First-principles data

Formula; System; Method; Remark; Result
SiO2-covered Si3N4; "N atom (bonded to 2 Si at 1.62 Å with an angle of 128°; 3.5 Å from the defect's centre; 3.7 Å into the amorphous Si3N4 from the interface) at an N vacancy (charge -1; 5.8 Å into the amorphous Si3N4 from the interface) in a stack"; r2SCAN ΔSCF on HSE06 geometries; "atoms' shifts narrowly missed their lab check; one small model of the interface"; core-level N 1s binding-energy shift (relative to the mean line inside the amorphous Si3N4 without the defect) -2.76 eV
first transition state in the aqueous cleavage of the Si-O bond of Si(OH)-O at a corner of the cage Si4O6, whose other corners bear H (a cluster model of SiO2) by HF; "3 further explicit waters, etchant at 1 mol/L, associative path; at this point: Si-F forms"; B3LYP-D4/C-PCM; -; "Si-O distance (bond to the leaving group) 1.662 Å; magnitude of the imaginary frequency 183 cm-1; Si-F distance (forming bond) 2.339 Å; angle between the forming bond and the bond to the leaving group 81 degrees"
the asymmetric 60° grain boundary (0 -1 3)/(3 -2 3) in D023 Al3Zr; -; r2SCAN + Landauer transport; "this method missed its lab check on pure metals' clean boundaries; a form of nearly equal energy has another resistance"; "specific resistance 2.32 fΩ m²; mean electron reflection probability (incident from the (0 -1 3) grain) 47.4 %; mean electron reflection probability (incident from the (3 -2 3) grain) 50.9 %; Landauer conductance per area 0.2117 ×10¹⁵ S/m²"
gas-phase dissociative electron attachment e⁻ + Hf(NEtMe)3 → Hf(NEtMe)2 + NEtMe⁻; -; PBE0-D3(BJ)//ωB97X-D3(BJ); not checked against measurements; thermochemical threshold energy at 0 K 3.39 eV
interstitial F at the Σ5 (310)[001] symmetric tilt grain boundary in RhAl with the CsCl structure; one solute atom per 0.84 nm²; RPBE; not checked against measurements; Rice-Wang change in the work of separation per solute atom (negative if embrittling) (solute at its most stable site on either fracture surface) -2.48 eV
the gas-phase dissociative electron attachment e⁻ + SiH(OH) → SiH⁻ + OH; -; B2GP-PLYP-D3(BJ)//ωB97X-D3(BJ); not checked against measurements; thermochemical threshold energy at 0 K 3.93 eV
In-Zn-O in the amorphous phase (In:Zn at. ratio 1:5); Zn atom (bonded to 4 O at 1.89 to 2.01 Å), defect-free, quenched sample 2; LAK on r2SCAN geometries; "such values missed their lab check; a learned potential made the glass"; quadrupole coupling C_Q of ⁶⁷Zn -22.0 MHz
isolated slab with 3 metal-atom layers built from bulk ferroelectric Pca21 ZrO2 in the (111) orientation; polar axis c, with 1 × (OH⁻ added on the positive face and H⁺ added on the negative face) per 46 Å² cell; r2SCAN on r2SCAN+rVV10 geometries; not checked against measurements; "surface energy (mean of both faces, relative to the crystal and free H2O at 0 K) 0.97 J/m2; energy relative to the bulk monoclinic (P21/c) phase and free H2O at 0 K 510.7 meV per cation; energy of the crystal that it was cut from relative to the bulk monoclinic (P21/c) phase 50.0 meV per cation; energy change from the bare film (per pair of charges put on the faces, taking up H2O, negative if favorable) -1.853 eV"